K₃HgInS₄ (space group P2₁2₁2₁), V_S / the study of a defect in HSE06 (with r²SCAN's lattice and size correction) / HSE06 donor charge transition level below the conduction band minimum: 1.83 eV / depth of the deepest anion vacancy level from the nearest band edge (HSE06): 1.06 eV
BaNbSbO6 (space group P312), O vacancy / the study of a defect in HSE06 (with r²SCAN's lattice and size correction) / HSE06 donor charge transition level below the conduction band minimum: 1.58 eV / depth of the deepest anion vacancy level from the nearest band edge (HSE06): 1.58 eV
Hf₂TaO₂N₃ (space group Cmcm), Al_Hf / the study of a defect in HSE06 (with r²SCAN's lattice and size correction) / HSE06 donor charge transition level below the conduction band minimum: 2.21 eV / acceptor transition level of the defect above the valence band maximum (HSE06): 0.81 eV / min(E_T − E_V, E_C − E_T) for the deepest defect level in HSE06: 0.81 eV